1. AlN, W at the Al position, charge 0, spin 3/2, about Cs symmetry, nucleus: Al with 4 N at 1.86 to 1.90 Å, 3.31 Å from the atom with the most spin, mean of 2 alike: hybrid DFT (HSE06) (remark: the ground state is unsure; the isotropic part lacks core polarization) ²⁷Al isotropic hyperfine coupling constant 6.63 MHz, ²⁷Al anisotropic hyperfine constant b (A∥ = a + 2b) 0.48 MHz